Calculated properties

[DFT-PBEsol] K2TaNbO6 [No. 123], applied [100]–[001] shear of +1.2%: mean NN distance = 2.154 Å, smallest first-neighbour distance of tantalum = 1.994 Å, maximum distance from Ta to its first-shell neighbors = 1.997 Å
[DFT-PBEsol] Sc3InAlN5 [No. 8], lattice parameters set to Sc3GaAlN5 values: mean NN distance = 2.119 Å, mean In-site bond distance (CN = 6) = 2.250 Å
[DFT-PBEsol] Sn2Ge2S4TeSe3, isolated sheet, -0.8% in-plane biaxial strain: mean NN distance = 2.522 Å, height difference Δz between the highest and lowest atoms = 3.347 Å, maximum distance from Ge to its first-shell neighbors = 2.731 Å
[DFT-PBEsol] TaNb2C3 [No. 156], lattice parameters set to TaNb2N3 values: mean NN distance = 2.038 Å, mean C-site bond distance (CN = 4) = 2.047 Å
[DFT-PBE] BiNb2SbS4 [No. 164], (0001) in-plane biaxial strain of +1%, no out-of-plane cell relaxation: mean NN distance = 2.579 Å, smallest first-neighbour distance of antimony = 2.782 Å, maximum distance from Sb to its first-shell neighbors = 2.782 Å
[DFT-PBE] MoSnO4 [No. 65], applied [010]–[100] shear of +2.4%: mean NN distance = 2.041 Å, smallest first-neighbour distance of oxygen = 2.005 Å, maximum distance from O to its first-shell neighbors = 2.092 Å
[PBE+D3(BJ)] Al4Te2SeS [No. 156], +2% uniaxial deformation along [1-100], cell otherwise fixed: mean NN distance = 2.524 Å, smallest first-neighbour distance of selenium = 2.496 Å, maximum distance from Se to its first-shell neighbors = 2.510 Å
[DFT-PBEsol] MgGeN2 [No. 33], lattice parameters set to MgSiN2 values: mean NN distance = 1.858 Å, mean Ge-site bond distance (CN = 4) = 1.820 Å
[DFT-PBE] MgCuPI [No. 123], lattice parameters set to MgCuPBr values: mean NN distance = 2.595 Å, mean I-site bond distance (CN = 6) = 2.663 Å
[DFT-PBE] RbAlO2 [Pna21], -3% biaxial strain in the (001) plane, other dimensions held: mean NN distance = 2.005 Å, smallest first-neighbour distance of rubidium = 2.769 Å, maximum distance from Rb to its first-shell neighbors = 3.063 Å
[DFT-r2SCAN] TiTa2Nb2Ru5 [P4/mmm], +3% biaxial strain in the (001) plane, other dimensions held: mean NN distance = 2.735 Å, smallest first-neighbour distance of ruthenium = 2.695 Å, maximum distance from Ru to its first-shell neighbors = 3.160 Å
[PBE+D3(BJ)] W2MoS6 [No. 8], (001) in-plane biaxial strain of +2.4%, no out-of-plane cell relaxation: mean NN distance = 2.404 Å, smallest first-neighbour distance of tungsten = 2.397 Å, maximum distance from W to its first-shell neighbors = 2.423 Å
[PBE+D3(BJ)] LiGaSSe [No. 156], (0001) in-plane biaxial strain of +2%, no out-of-plane cell relaxation: mean NN distance = 2.415 Å, smallest first-neighbour distance of gallium = 2.466 Å, maximum distance from Ga to its first-shell neighbors = 2.523 Å
[DFT-PBEsol] NbCrN2 [P4/mmm], on the lattice of NbVN2: mean NN distance = 2.118 Å, mean Cr-site bond distance (CN = 6) = 2.126 Å
[DFT-PBEsol] As2Se3, isolated sheet, +2.4% in-plane biaxial strain: mean NN distance = 2.406 Å, height difference Δz between the highest and lowest atoms = 2.910 Å, smallest first-neighbour distance of selenium = 2.390 Å, maximum distance from Se to its first-shell neighbors = 2.472 Å
[DFT-PBEsol] WMoS4, isolated sheet, ΔL/L0 = +3% along the in-plane direction orthogonal to a shortest lattice vector, other dimensions clamped: mean NN distance = 2.399 Å, height difference Δz between the highest and lowest atoms = 3.094 Å, smallest first-neighbour distance of tungsten = 2.401 Å, maximum distance from W to its first-shell neighbors = 2.413 Å
[DFT-PBEsol] WMoC2 [No. 25], applied [100]–[010] shear of +2.25%: mean NN distance = 2.167 Å, smallest first-neighbour distance of molybdenum = 2.168 Å, maximum distance from Mo to its first-shell neighbors = 2.210 Å
[DFT-r2SCAN] SrSi6N8 [No. 44], -4.5% uniaxial deformation along [001], cell otherwise fixed: mean NN distance = 1.758 Å, smallest first-neighbour distance of silicon = 1.668 Å, maximum distance from Si to its first-shell neighbors = 1.746 Å
[DFT-PBEsol] Hf2S2SeTe, isolated sheet, +2.4% in-plane biaxial strain: mean NN distance = 2.618 Å, height difference Δz between the highest and lowest atoms = 3.184 Å, smallest first-neighbour distance of sulfur = 2.527 Å, maximum distance from S to its first-shell neighbors = 2.552 Å
[DFT-PBEsol] TaVO5 [P21/m], +4.5% shear strain between [100] and [010]: mean NN distance = 1.794 Å, smallest first-neighbour distance of tantalum = 1.885 Å, maximum distance from Ta to its first-shell neighbors = 2.222 Å
[DFT-PBEsol] Th2Zn17 [No. 166], lattice parameters set to Th2Co17 values: mean NN distance = 2.418 Å, average Zn-site bond length (first coordination sphere) = 2.489 Å
[r2SCAN+D3(BJ)] Al4N3As [No. 156]: mean NN distance = 2.002 Å, unit-cell parameter a = 3.111 Å, average As-site bond length (first coordination sphere) = 2.690 Å
[r2SCAN+rVV10] InBN2 [No. 187], lattice parameters set to GaBN2 values: mean NN distance = 1.692 Å, mean In-site bond distance (CN = 3) = 1.692 Å
[DFT-PBE] Hf4NbC5 [R-3m], on the lattice of Ta4NbC5: mean NN distance = 2.229 Å, mean Hf-site bond distance (CN = 6) = 2.247 Å